When a (1 1 0)-oriented surface of ordered Mg₀.₇₅Zn₀.₂₅O in P4/mmm (10.7 Å thick film) is calculated with rigid-ion Morse (force field), the surface formation energy is 1.08 J m⁻². We ran r2SCAN+D3(BJ) on Sn₂SSe₂Te in Pm and found that its mean layer spacing is 6.350 Å.